compound  case  method  remark  isotropic ¹⁴N hfcc [MHz]  ¹⁴N anisotropic hyperfine constant b (A∥ = a + 2b) [MHz]  e²Qq/h (¹⁴N) [MHz]  EFG asymmetry (V$_{xx}$ − V$_{yy}$)/V$_{zz}$  Voronoi spin population of the atom [electrons]  integrated s spin density inside the atomic PAW sphere [electrons]
Al1 N1  Be–H complex (Be$_{\mathrm{Al}}$–H$_{\mathrm{i}}$), charge -1, spin 1/2, about Cs symmetry, nucleus: N with 4 Al at 1.87 to 1.92 Å and 1 H at 2.14 Å, 2.14 Å from the atom with the most spin  HSE06  this charge is never the stable one  11.0  2.95  0.14  0.16  0.052  0.004